DFT results

Q: What does DFT (r2SCAN) give for Ca2Ir2Si in C2/c, #15?
A: The Ca 3d contribution to N(EF) in states per eV per Ca atom is 0.13, the Ir 5d contribution to N(EF) in states per eV per Ir atom is 0.21 and the Si 3p contribution to N(EF) in states per eV per Si atom is 0.19.

Task: estimate the DFT (r2SCAN) result for Y2Ir3CuP4 in P-4m2, #115.
Answer: Y 4d contribution to N(EF) in states per eV per Y atom 0.39, Ir 5d contribution to N(EF) in states per eV per Ir atom 0.49, Cu 3d contribution to N(EF) in states per eV per Cu atom 0.17 and P 3p contribution to N(EF) in states per eV per P atom 0.23

Q: What does DFT (r2SCAN) give for CrUSe3 in Pnma, #62?
A: The Cr 3d contribution to N(EF) in states per eV per Cr atom is 0.35, the U 6d contribution to N(EF) in states per eV per U atom is 0.10, the U 5f contribution to N(EF) in states per eV per U atom is 1.43 and the Se 4p contribution to N(EF) in states per eV per Se atom is 0.12.

Task: estimate the DFT (r2SCAN) result for Y6Cu5Al in Cmmm.
Answer: Y 4d contribution to N(EF) in states per eV per Y atom 0.70, Cu 3d contribution to N(EF) in states per eV per Cu atom 0.082 and Al 3p contribution to N(EF) in states per eV per Al atom 0.48

Task: estimate the DFT (r2SCAN) result for Ti6FeNi5 in P2/m, #10.
Answer: Ti 3d contribution to N(EF) in states per eV per Ti atom 1.04, Fe 3d contribution to N(EF) in states per eV per Fe atom 0.56 and Ni 3d contribution to N(EF) in states per eV per Ni atom 0.57

Task: estimate the DFT (r2SCAN) result for NiRuP in F-43m, #216.
Answer: Ni 3d contribution to N(EF) in states per eV per Ni atom 0.34, Ru 4d contribution to N(EF) in states per eV per Ru atom 0.63 and P 3p contribution to N(EF) in states per eV per P atom 0.12

Task: estimate the DFT (r2SCAN) result for MnPt2Ga2 in Pmmn, #59.
Answer: Mn 3d contribution to N(EF) in states per eV per Mn atom 0.27, Pt 5d contribution to N(EF) in states per eV per Pt atom 0.22, Ga 4s contribution to N(EF) in states per eV per Ga atom 0.066 and Ga 4p contribution to N(EF) in states per eV per Ga atom 0.32

Q: What does DFT (r2SCAN) give for Nb2RhPt9 in P4/mmm, #123?
A: The Nb 4d contribution to N(EF) in states per eV per Nb atom is 0.52, the Rh 4d contribution to N(EF) in states per eV per Rh atom is 1.72 and the Pt 5d contribution to N(EF) in states per eV per Pt atom is 0.46.

Q: What does DFT (r2SCAN) give for Ta2Rh3Pt3 in Pmmm?
A: The Ta 5d contribution to N(EF) in states per eV per Ta atom is 0.14, the Rh 4d contribution to N(EF) in states per eV per Rh atom is 0.68 and the Pt 5d contribution to N(EF) in states per eV per Pt atom is 0.46.

Q: What does DFT (r2SCAN) give for ScAgGaSn in Pmmm?
A: The Sc 3d contribution to N(EF) in states per eV per Sc atom is 0.60, the Ag 4d contribution to N(EF) in states per eV per Ag atom is 0.059, the Ga 4s contribution to N(EF) in states per eV per Ga atom is 0.054, the Ga 4p contribution to N(EF) in states per eV per Ga atom is 0.24, the Sn 5s contribution to N(EF) in states per eV per Sn atom is 0.030 and the Sn 5p contribution to N(EF) in states per eV per Sn atom is 0.21.

Task: estimate the DFT (r2SCAN) result for La2CoSn4 in Amm2, #38.
Answer: La 5d contribution to N(EF) in states per eV per La atom 0.46, La 4f contribution to N(EF) in states per eV per La atom 0.066, Co 3d contribution to N(EF) in states per eV per Co atom 0.76, Sn 5s contribution to N(EF) in states per eV per Sn atom 0.026 and Sn 5p contribution to N(EF) in states per eV per Sn atom 0.20

Task: estimate the DFT (r2SCAN) result for EuZnGeS4 in Fddd, #70.
Answer: Eu 5d contribution to N(EF) in states per eV per Eu atom 0.038, Eu 4f contribution to N(EF) in states per eV per Eu atom 2.73, Zn 3d contribution to N(EF) in states per eV per Zn atom 0.002, Ge 4s contribution to N(EF) in states per eV per Ge atom 0.066, Ge 4p contribution to N(EF) in states per eV per Ge atom 0.026 and S 3p contribution to N(EF) in states per eV per S atom 0.037

Q: What does DFT (r2SCAN) give for BaCu12Si6 in R-3m, #166?
A: The Ba 5d contribution to N(EF) in states per eV per Ba atom is 0.29, the Cu 3d contribution to N(EF) in states per eV per Cu atom is 0.10 and the Si 3p contribution to N(EF) in states per eV per Si atom is 0.45.

Task: estimate the DFT (r2SCAN) result for Ca8Rh2In in C2, #5.
Answer: Ca 3d contribution to N(EF) in states per eV per Ca atom 0.44, Rh 4d contribution to N(EF) in states per eV per Rh atom 0.21, In 5s contribution to N(EF) in states per eV per In atom 0.034 and In 5p contribution to N(EF) in states per eV per In atom 0.97

Task: estimate the DFT (r2SCAN) result for La2PtAu in Pmc21, #26.
Answer: La 5d contribution to N(EF) in states per eV per La atom 1.09, La 4f contribution to N(EF) in states per eV per La atom 0.11, Pt 5d contribution to N(EF) in states per eV per Pt atom 0.13 and Au 5d contribution to N(EF) in states per eV per Au atom 0.055

Q: What does r2SCAN+U give for Sr3Fe2PtO9 in P-3m1, #164?
A: The Sr 4d contribution to N(EF) in states per eV per Sr atom is 0.053, the Fe 3d contribution to N(EF) in states per eV per Fe atom is 0.12, the Pt 5d contribution to N(EF) in states per eV per Pt atom is 1.60 and the O 2p contribution to N(EF) in states per eV per O atom is 0.36.

Q: What does DFT (r2SCAN) give for Pd7SnGe2 in I4/mmm?
A: The Pd 4d contribution to N(EF) in states per eV per Pd atom is 0.18, the Sn 5s contribution to N(EF) in states per eV per Sn atom is 0.064, the Sn 5p contribution to N(EF) in states per eV per Sn atom is 0.40, the Ge 4s contribution to N(EF) in states per eV per Ge atom is 0.067 and the Ge 4p contribution to N(EF) in states per eV per Ge atom is 0.34.

Q: What does DFT (r2SCAN) give for LaNb2Al4 in I4/mmm?
A: The La 5d contribution to N(EF) in states per eV per La atom is 0.89, the La 4f contribution to N(EF) in states per eV per La atom is 0.091, the Nb 4d contribution to N(EF) in states per eV per Nb atom is 1.43 and the Al 3p contribution to N(EF) in states per eV per Al atom is 0.42.

Q: What does r2SCAN+rVV10 give for LiTeI4 in Cccm, #66?
A: The Te 5s contribution to N(EF) in states per eV per Te atom is 0.022, the Te 5p contribution to N(EF) in states per eV per Te atom is 0.38 and the I 5p contribution to N(EF) in states per eV per I atom is 0.11.

Q: What does DFT (r2SCAN) give for Fe3Pd3Pt2 in Cmmm?
A: The Fe 3d contribution to N(EF) in states per eV per Fe atom is 0.63, the Pd 4d contribution to N(EF) in states per eV per Pd atom is 0.27 and the Pt 5d contribution to N(EF) in states per eV per Pt atom is 0.25.

Q: What does DFT (r2SCAN) give for Ti3Ni2 in Pmmm, #47?
A: The Ti 3d contribution to N(EF) in states per eV per Ti atom is 1.05 and the Ni 3d contribution to N(EF) in states per eV per Ni atom is 0.52.

Q: What does DFT (r2SCAN) give for Nb2MnCo3 in R-3m?
A: The Nb 4d contribution to N(EF) in states per eV per Nb atom is 1.02, the Mn 3d contribution to N(EF) in states per eV per Mn atom is 0.47 and the Co 3d contribution to N(EF) in states per eV per Co atom is 0.86.

Q: What does DFT (r2SCAN) give for LaSc4Pd5 in P4/mmm, #123?
A: The La 5d contribution to N(EF) in states per eV per La atom is 0.87, the La 4f contribution to N(EF) in states per eV per La atom is 0.079, the Sc 3d contribution to N(EF) in states per eV per Sc atom is 0.57 and the Pd 4d contribution to N(EF) in states per eV per Pd atom is 0.13.

Task: estimate the r2SCAN+rVV10 result for TeSeBr in Cmcm.
Answer: Te 5s contribution to N(EF) in states per eV per Te atom 0.006, Te 5p contribution to N(EF) in states per eV per Te atom 0.40, Se 4p contribution to N(EF) in states per eV per Se atom 0.26 and Br 4p contribution to N(EF) in states per eV per Br atom 0.071